Calculations on the first intermediate in the aqueous cleavage of the Sc-N bond of Sc(OH)2(H2O)-NHSc(OH)2(H2O) (a cluster model of ScN) by H2O2 (keeping its O-O bond) (3 further explicit waters, etchant at 1 mol/L, a path on which the metal first binds the new group; at this point: with the bond whole and a new group other than water on the metal) with B3LYP-D4/C-PCM yield a Sc-N distance (bond to the leaving group) of 2.193 Å.
Calculations on the transition state in the aqueous cleavage of the Sc-N bond of Sc(OH)2(H2O)-NHSc(OH)2(H2O) (a cluster model of ScN) by OH⁻ (3 further explicit waters, etchant at 1 mol/L, hydrolysis; at this point: Sc-N breaks and H transfer) with B3LYP-D4/C-PCM yield a Sc-N distance (bond to the leaving group) of 2.847 Å and a magnitude of the imaginary frequency of 148 cm-1.
With B3LYP-D4/C-PCM, we obtain for the first transition state in the aqueous cleavage of the Sc-N bond of Sc(OH)2(H2O)-NHSc(OH)2(H2O) (a cluster model of ScN) by H2O2 (keeping its O-O bond) (3 further explicit waters, etchant at 1 mol/L, a path on which the metal first binds the new group; at this point: Sc-O forms) a Sc-N distance (bond to the leaving group) of 2.209 Å, a magnitude of the imaginary frequency of 83 cm-1, a Sc-O distance (forming bond) of 3.218 Å and an angle between the forming bond and the bond to the leaving group of 98 degrees.
With PBE0-D3(BJ), we obtain for gaseous Sc(N(CH3)2)3 a Sc-N distance (centre to ligand) of 2.004 Å, an intrinsic atomic orbital charge on the central Sc of 1.33 e and a Bader charge on the central Sc of 1.96 e.
Calculations on gaseous Sc(NMe2)3 with PBE0-D3(BJ) yield a Sc-N distance (centre to ligand) of 2.002 Å, an intrinsic atomic orbital charge on the central Sc of 1.33 e and a Bader charge on the central Sc of 1.96 e.
With B3LYP-D4/C-PCM, we obtain for the first intermediate in the aqueous cleavage of the Sc-N bond of Sc(OH)2(H2O)-NHSc(OH)2(H2O) (a cluster model of ScN) by H3PO4 (3 further explicit waters, etchant at 1 mol/L, a path on which the metal first binds the new group; at this point: with the bond whole and a new group other than water on the metal) a Sc-N distance (bond to the leaving group) of 2.206 Å.
With ωB97X-D3(BJ), we obtain for the gas-phase reaction of ScCl3 with Al(N(CH3)2)3 giving Sc(N(CH3)2)Cl2 and Al(N(CH3)2)2Cl by ligand exchange a Sc-N distance (new bond in the first product) of 1.93 Å, a Sc-N Mayer bond order (new bond in the first product) of 1.08, a Hirshfeld charge on the Sc in the first product of 0.68 e, a Al-Cl distance (new bond in the second product) of 2.10 Å, a Al-Cl Mayer bond order (new bond in the second product) of 1.13 and a Hirshfeld charge on the Al in the second product of 0.57 e.